First-principles data

When the fragmentation of surface-bound CH2CHCHN(CH2)CH2 into CH2NCH2 and CH2CHCH adsorbates on Si-terminated NiSi2(111) after preadsorption of 7.8 × 10¹⁴ O atoms/cm² (1.15 nm² of surface per periodic cell) is calculated with r2SCAN+rVV10//rev-vdW-DF2 (remark: the same calculation in rev-vdW-DF2 missed its lab check on clean surfaces' barriers; the layer has a lower arrangement that the search missed; the surface itself rearranges; counts from the reactant's rearranged layer; the search may have missed a lower arrangement of the layer; may include a further rebuilding of the surface), the energy of the transition state less that on the clean surface, both relative to the gas is 0.07 eV. We ran r2SCAN+rVV10 on a free-standing (201) film of 8 cation layers cut from antipolar orthorhombic (Pbca) Hf0.5Zr0.5O2 (indexed on a 10.0 × 5.2 × 5.1 Å cell, Hf and Zr in alternate planes, with 3 H2O taken up on each face per 75 Å² cell) (remark: not checked against measurements; sensitive to the arrangement of H) and found that its mean bond length in cation layer 7 (counted from the face with the higher vacuum level) is 2.142 Å and its mean bond length in cation layer 8 (counted from the face with the higher vacuum level) is 2.082 Å. When a Si vacancy near the interface of HfO2/SiO2 on Si0.75Ge0.25(001) strained in-plane to Si (interface 4, lower (001) surface of Si0.75Ge0.25 adjoining SiO2: site 4.5 Å within Si0.75Ge0.25, bonded to 1 Ge + 3 Si) is calculated with r²SCAN (remark: one site in one model; one charge is only metastable; includes a wider rearrangement of the stack; not converged with the cell's size; the same calculation in HSE06 missed its lab check), the transition level above valence band of Si0.75Ge0.25 (+1/0) is -0.18 eV. When a Co atom (in C12H9Co2O6; bonded to 5 C) of reacted dicobalt hexacarbonyl tert-butylacetylene (split into C12H9Co2O6 (on O and Ru) and H (on Ru)) on Ru(0001) with a quarter monolayer of atomic oxygen adsorbed at hcp hollows in a (2×2) arrangement (adsorption density 0.57 nm⁻²) is calculated with RPBE ΔSCF on r2SCAN+rVV10 geometries (remark: not checked against measurements; other products may be lower; less sure for a transition metal in a compound), the core-level Co 2p3/2 binding-energy shift (relative to Co bonded to 5 C and Co in gaseous CCTBA, after adding the adsorbate-free surface's work function) is -2.55 eV. We ran rev-vdW-DF2 on the band of the bend of GeH bonded to three Ge (2 modes per cell) beside the reacting site before the step AsH3(g) → AsH2* + H* (at two bonded surface atoms (bare Ge and bare Ge)) on otherwise H-terminated Ge(110) (cell covering 1.4 square nanometres) and found that its harmonic wavenumber (intensity-weighted mean) is 547 cm-1. When a Si atom (in H8NSi3; bonded to 2 H and N, and to F of the surface) of reacted trisilylamine (split into FH8NSi3 (with F from the slab, with no bond to the surface) and H (on Si)) on dimerized Si(100) (2×1) with a monolayer of F, one on each dimer atom (adsorption density 0.85 nm⁻²) is calculated with r2SCAN ΔSCF on r2SCAN+rVV10 geometries (remark: not checked against measurements; other products may be lower), the core-level Si 2p3/2 binding-energy shift (relative to Si bonded to 3 H and N in gaseous SiH3(NSi2H6)) is 0.55 eV, the initial-state part of the Si 2p3/2 shift (relative to Si bonded to 3 H and N in gaseous SiH3(NSi2H6)) is 1.54 eV and the final-state (screening) part of the Si 2p3/2 shift (relative to Si bonded to 3 H and N in gaseous SiH3(NSi2H6)) is -0.99 eV. We ran r2SCAN+rVV10 on CoCp(CO)2 adsorbed on a free monolayer of MoS2, with one top S in 16 missing (coverage 0.72 × 10¹⁴ cm⁻², molecular state) (remark: at best metastable, as a reacted form is lower in r2SCAN+rVV10) and found that its shortest nonbonded distance from adsorbate Co to surface S is 3.71 Å. We ran r²SCAN on Ga2O3 in R-3c (corundum-type structure, in tension along [2-1-10], other stresses relaxed) (remark: not checked against measurements; in r2SCAN an instability sets in before the peak) and found that its engineering tensile strain at the peak stress is 12.1 %. We ran r²SCAN on an O atom (bonded to 1 In and 3 Ga at 1.89 to 2.21 Å) in amorphous In-Ga-Zn oxide (In:Ga:Zn = 1:4:1) (defect-free, quenched sample 8) (remark: such values missed their lab check; a learned potential made the glass) and found that its quadrupole coupling C_Q of ¹⁷O is -2.11 MHz and its field-gradient asymmetry η is 0.32. We ran RPBE on rescaled r2SCAN geometries on Ar_i in titanium (Ti) in P6_3/mmc, no. 194 (preferred site, Ar with 6 neighboring Ti, referenced to gas-phase Ar) (remark: not checked against measurements) and found that its solution energy (without zero-point energy) is 6.63 eV and its solution energy (with zero-point energy from r2SCAN) is 6.68 eV. We ran rev-vdW-DF2//r2SCAN+rVV10 on the etch step CF4(g) → CF3 (on 1 Ag) + F (on 3 Ag) (CF4 breaking its C-F bond) on bare Ag(111) (1.15 nm² cell) (remark: not checked against measurements) and found that its activation barrier (from the adsorbed state) is 1.95 eV, its transition-state energy (relative to the separated reactants) is 1.83 eV, its reverse barrier is 1.10 eV and its overall barrier (largest rise from any state to a later one) is 1.95 eV. When an ordered monolayer of the carboxylic acid C5H10O2 (R-COOH → RCOO* + H*, R = butyl, H* on a surface anion) on clean GaN(10-10) (2.43 × 10¹⁴ molecules/cm², 2 per cell) is calculated with optB88-vdW on rev-vdW-DF2 geometries (remark: not checked against measurements), the reaction energy per molecule (from the uncoated surface and the gas, negative if favourable) is -3.96 eV. When the etch step (*C)2(*CH)CH + HF(g) → (*C)(*CH)CHF + *CH (HF breaking the C-C back bond) on C(100)-(2×1) diamond surface bearing two H per surface dimer, one on each atom (computational cell spanning 1.01 nm² in the surface plane) is calculated with r2SCAN+rVV10, the length of the new C-F bond in the product is 1.41 Å and the length of the new C-H bond in the product is 1.05 Å. When interstitial hydrogen in amorphous tin zinc oxide (Sn:Zn = 1:1) (mean of the samples) is calculated with HSE06 + transition-state theory with r2SCAN prefactors (remark: a learned potential made the glass; the activation energy is too high, to judge by measurements on In-Ga-Zn oxides), the activation energy of the defect's diffusivity (charge +1, 100 to 400 °C) is 1.17 eV. We ran r2SCAN ΔSCF on an O atom (neighbours Zn at 1.89 Å (which has 4 O), Zn at 1.93 Å (4 O), Zn at 2.09 Å (4 O), In at 2.11 Å (5 O)) in amorphous In-Zn oxide (In:Zn = 1:3) (defect-free, quenched sample 6) (remark: not checked against measurements; a learned potential made the glass) and found that its core-level O 1s binding-energy shift (relative to its element's mean in the defect-free film) is -0.01 eV. We ran ωB97M-V//ωB97X-D3(BJ) on the insertion SiH2I2(g) + SiF2(g) → SiH2ISiF2I(g) (remark: this method missed its lab check on activation energies) and found that its activation enthalpy at 298 K (from separated reactants, singlet path) is 62.1 kJ/mol.